Calculated properties

- S diffusion along the coincidence interface of Cu(111) with β-Si3N4(0001), matched at 9:1 surface cells, rotated by 0°, Si3N4 strained by -0.3% and -0.3%: r²SCAN (remark: this method missed its lab check; an idealized interface; may depend on the cell's width) S interstitial(cy) migration barrier along [1̄01] 1.24 eV, S interstitial(cy) migration barrier along [12̄1] 1.24 eV